Formula  Space group  System  measured  Method  Remark  Result
PtPd3  P-6m2  at 2 GPa  -  DFT (LDA)  doubtful  electronic density of states at the Fermi level N(E_F) 2.162 states/eV per atom
AuSbS2  C2/m  -  -  DFT (r2SCAN)  -  electronic density of states at the Fermi level N(E_F) 0.202 states/eV per atom; average Fermi velocity 7.891 10⁵ m/s
monoclinic Sb2Ga2N3As  Cm, no. 8  -  -  DFT (PBE)  -  electronic density of states at the Fermi level N(E_F) 0.010 states/eV per atom
trigonal Ti2Se3Te  P3m1, no. 156  (0001)-plane biaxial strain: +0.5%  -  DFT (LDA)  -  electronic density of states at the Fermi level N(E_F) 0.474 states/eV per atom; E_strained − E_unstrained 0.325 meV/atom; average in-plane stress (σ_xx + σ_yy)/2 (tensile > 0) 0.581 GPa
monoclinic NiMn3Te4  C2/m, no. 12  -  -  DFT (PBE)  -  electronic density of states at the Fermi level N(E_F) 0.470 states/eV per atom; spin polarisation of the electronic states near the Fermi level 42.09 %; highest spin magnetic moment among all atomic sites 3.786 μB
face-centered cubic Ti  -  -  Ti (P63/mmc): shear modulus 44.8 GPa (polycrystal, 298 K), Young's modulus 103 GPa  DFT (LDA)  -  electronic density of states at the Fermi level N(E_F) 1.586 states/eV per atom; average Fermi velocity 3.824 10⁵ m/s; modulus of rigidity (Hill average) 35.03 GPa; Hill-averaged Young's modulus 95.94 GPa; elastic stiffness c11 145.6 GPa; elastic stiffness c12 110.6 GPa
Cu  Fm-3m  -  -  DFT (PBEsol)  -  electronic density of states at the Fermi level N(E_F) 0.300 states/eV per atom; average Fermi velocity 10.87 10⁵ m/s
orthorhombic Au5CoSn2  Pmm2, no. 25  under an applied pressure of 2.5 GPa  -  DFT (r2SCAN)  -  electronic density of states at the Fermi level N(E_F) 0.304 states/eV per atom; spin polarisation of the electronic states near the Fermi level -4.89 %; highest spin magnetic moment among all atomic sites 1.905 μB
hexagonal HfZrCN  P-6m2, no. 187  under biaxial strain of -3% in the (0001) plane, other dimensions fixed  -  AM05  -  electronic density of states at the Fermi level N(E_F) 0.239 states/eV per atom; E_strained − E_unstrained 45.89 meV/atom; average in-plane stress (σ_xx + σ_yy)/2 (tensile > 0) -21.39 GPa
triclinic CaZrC4  P-1, no. 2  (001)-plane biaxial strain: +2.4%  -  DFT (PBEsol)  -  electronic density of states at the Fermi level N(E_F) 0.261 states/eV per atom; E_strained − E_unstrained 5.757 meV/atom; average in-plane stress (σ_xx + σ_yy)/2 (tensile > 0) 3.072 GPa
orthorhombic PtCo2GaAl2  Cmmm, no. 65  -  -  DFT (PBE)  -  electronic density of states at the Fermi level N(E_F) 0.334 states/eV per atom
Ni2CuSn  Fm-3m  -  -  DFT (LDA)  -  electronic density of states at the Fermi level N(E_F) 0.561 states/eV per atom; average Fermi velocity 6.124 10⁵ m/s